Computed values

formula	space group	method	largest lasting moment of a d shell in the paramagnet [μB]	largest instantaneous moment of a d shell [μB]
MnTe2S6	C2/m	PBEsol+DMFT	3.227	3.454